First-principles data

| crystal | space group | theory | remark | result |
|---|---|---|---|---|
| KNaTa2O6 | Fm-3m | WC | doubtful | hole effective mass m_h* harmonically averaged over directions 1.544 m_0 |
| BeMg₃S₃Se | R3m | LDA | - | hole effective mass m_h* harmonically averaged over directions 0.579 m_0 |
| ordered In₀.₅Al₀.₂₅Ga₀.₂₅S | P1 | PBEsol | - | hole effective mass m_h* harmonically averaged over directions 0.304 m_0; G_VRH 14.44 GPa; Hill Young's modulus E_H 35.82 GPa; Poisson's ratio (Voigt–Reuss–Hill average) 0.240; polycrystalline longitudinal sound velocity 3.252 km/s |
| Rb2KTlCl4 | P2/m | N12 | doubtful | hole effective mass m_h* harmonically averaged over directions 2.129 m_0 |
| BeHgMgSe₃ | Imm2 | r2SCAN | - | hole effective mass m_h* harmonically averaged over directions 0.360 m_0 |
| SrCa₂P₂ | P3̄m1 | r2SCAN | - | hole effective mass m_h* harmonically averaged over directions 0.781 m_0; G_VRH 25.17 GPa; Hill Young's modulus E_H 63.41 GPa; elastic stiffness coefficient c11 81.26 GPa; elastic stiffness coefficient c12 35.52 GPa |
| MgAgCl3 | P-31m | PBEsol | doubtful | hole effective mass m_h* harmonically averaged over directions 1.636 m_0 |
| LaBi₄AgS₈ | R3m | r2SCAN | - | hole effective mass m_h* harmonically averaged over directions 1.160 m_0 |